First-principles data

freestanding (101)-oriented tetragonal HfO₂ (P42/nmc) thin film with a thickness of 5 cation layers, indexing cell: 3.6 × 3.6 × 5.2 Å, surface substitution: O → 2 F, count on each face: 2 per 45 Å² cell by r²SCAN+rVV10 (remark: not checked against measurements; it may have no barrier to the lower form; only metastable) → mean Bader charge of the cations in cation layer 1, counted inward from the surface and averaged over the two faces 2.68 e, mean Bader charge of the cations in cation layer 2, counted inward from the surface and averaged over the two faces 2.67 e, mean Bader charge of the cations in cation layer 3, counted inward from the surface and averaged over the two faces 2.67 e
free-standing (011) slab of nonpolar orthorhombic (Pbcn) ZrO₂ with 8 cation layers, indexed with a = 5.0 Å, b = 5.6 Å, c = 5.2 Å, coverage of 2 H₂O per 38 Å² on each surface by r²SCAN+rVV10 (remark: not checked against measurements; the Pbcn crystal isn't quite a minimum; it may have no barrier to the lower form; only metastable) → mean Bader charge of the cations in cation layer 1, counted inward from the surface and averaged over the two faces 2.68 e, mean Bader charge of the cations in cation layer 2, counted inward from the surface and averaged over the two faces 2.69 e, mean Bader charge of the cations in cation layer 3, counted inward from the surface and averaged over the two faces 2.67 e, mean Bader charge of the cations in cation layer 4, counted inward from the surface and averaged over the two faces 2.69 e
freestanding (011)-oriented Hf₀.₅Zr₀.₅O₂ thin film 12 cation layers thick, cut from the ferroelectric orthorhombic Pca2_1 phase, polar direction c, Hf/Zr/Hf/Zr plane sequence, 1×2 slab cell, O²⁻ addition (positive face) and removal (negative face), 1 of each per 75 Å² cell by r²SCAN+rVV10 (remark: not checked against measurements) → avg. cation Bader charge, cation layer no. 1 from positive polar face 2.59 e, avg. cation Bader charge, cation layer no. 2 from positive polar face 2.66 e, avg. cation Bader charge, cation layer no. 3 from positive polar face 2.67 e, avg. cation Bader charge, cation layer no. 4 from positive polar face 2.67 e, avg. cation Bader charge, cation layer no. 5 from positive polar face 2.67 e, avg. cation Bader charge, cation layer no. 6 from positive polar face 2.67 e